Computed values

Ba5Ge3 in No. 130 | r2SCAN | real part of the dielectric function at 633 nm: 8.4 | imaginary dielectric function ε_2(633 nm): 15
Zr4IrSi in P4/mcc | r2SCAN | real part of the dielectric function at 633 nm: -1.8 | imaginary dielectric function ε_2(633 nm): 20
Y2Pd3PtAl2 in P3m1 | r2SCAN | real part of the dielectric function at 633 nm: -7.1 | imaginary dielectric function ε_2(633 nm): 8.6
MgRh2Ir in No. 65 | r2SCAN | real part of the dielectric function at 633 nm: -22 | imaginary dielectric function ε_2(633 nm): 23
Sr3Pd20P6 in No. 225 | r2SCAN | real part of the dielectric function at 633 nm: -2.9 | imaginary dielectric function ε_2(633 nm): 15
HgBiSb in No. 11 | r²SCAN+rVV10 | real part of the dielectric function at 633 nm: 23 | imaginary dielectric function ε_2(633 nm): 20
SrAu2Ga in No. 62 | r2SCAN | real part of the dielectric function at 633 nm: -3.8 | imaginary dielectric function ε_2(633 nm): 15
Sc4RuAl in No. 15 | r2SCAN | real part of the dielectric function at 633 nm: -1.8 | imaginary dielectric function ε_2(633 nm): 15